Computed values

reduced-density amorphous InGaZnO4 (ρ = 5.24 g cm⁻³), Ga atom (bonded to 4 O; 3.65 Å from the defect) at an O vacancy (charge 0; the missing O was bonded to 2 Ga and 1 Zn; nearest metals Zn at 1.4 Å, Ga at 1.7 Å, Ga at 2.8 Å, Ga at 3.6 Å and In at 3.7 Å) by LAK on r²SCAN geometries (remark: such values missed their lab check; a learned potential made the glass) → quadrupole coupling C_Q of ⁷¹Ga 15.0 MHz